First-principles data

r2SCAN meta-GGA predicts that CaSiN2 (101) (space group No. 122) has a surface energy γ of 1.72 J/m2.
Meep, on r2SCAN predicts that Co4Mn19S14 (space group No. 115) (gap: HSE06, wavelength: 193, period: 100, width: 30, height: 150) has a polarization extinction ratio (PER) of the wire grid at 193 nm of 29.7 dB and an optical transmission through the wire-grid polarizer (WGP) at 193 nm of 29 %.